First-principles data

compound	symmetry	functional	result
Au5As	Amm2	r2SCAN meta-GGA	worst-axis resistivity scaling figure of merit ρ_0 × λ 17.9 ×10⁻¹⁶ Ω m²
BaBi2S4	Cmcm	r2SCAN+rVV10	energy above the convex hull 32 meV atom⁻¹; cohesive energy per atom 3.86 eV/atom; density 5.96 g/cm³; energy of formation including the spin-orbit interaction -0.953 eV/atom
K3PrDy2Te6	C2/m	r2SCAN+rVV10 shifted to the HSE06 gap	static refractive index n(0) 2.50; high-frequency dielectric constant ε_∞ 6.26; refractive index at 589 nm 2.81; birefringence Δn at long wavelengths 0.181; birefringence (λ = 589 nm) 0.331; threshold energy for direct absorption of 1 per micrometer 2.76 eV
La3Pt2Sn7	Cmmm	r2SCAN meta-GGA	tin 5s occupation number per atom 1.4; mean energy of the filled tin 5s states measured from the Fermi level -7.51 eV; tin 5p occupation number per atom 2.6; mean energy of the filled tin 5p states measured from the Fermi level -2.99 eV